First-principles data

When Mo diffusion along the Σ9 (114)[1-10] symmetric tilt grain boundary in bcc W is calculated with r2SCAN (remark: this method missed its lab check), the energy of the substitutional Mo above the most stable state of Mo there is 0.00 eV, the energy of the pair of substitutional Mo and a vacancy on W sites above the most stable state of Mo there is 2.18 eV and the energy of the Mo interstitial or interstitialcy above the most stable state of Mo there is 1.90 eV.